DFT results

1. Be interstitial in a-Ta50C25N25, largest-void insertion with ionic relaxation, mean of the per-site values: PBEsol on r2SCAN geometries (remark: the same calculation in r2SCAN missed its lab check; a learned potential made the glass; the glass settled further at some sites; single hops understate the barrier to diffusion) lowest single-hop migration barrier 1.35 eV
2. Mg interstitial in a-NbN, largest-void insertion with ionic relaxation, mean of the per-site values: DFT-r2SCAN (remark: this method missed its lab check; a learned potential made the glass; the glass settled further at some sites; single hops understate the barrier to diffusion) lowest single-hop migration barrier 1.51 eV
3. Ag interstitial in a-Ir45Ta55, largest-void insertion with ionic relaxation, mean of the per-site values: PBEsol on r2SCAN geometries (remark: the same calculation in r2SCAN missed its lab check; a learned potential made the glass; other atoms move most in some hops; single hops understate the barrier to diffusion) lowest single-hop migration barrier 2.19 eV
4. La interstitial in a-Ru50Ti50, largest-void insertion with ionic relaxation, mean of the per-site values: PBEsol on r2SCAN geometries (remark: the same calculation in r2SCAN missed its lab check; a learned potential made the glass; single hops understate the barrier to diffusion) lowest single-hop migration barrier 1.28 eV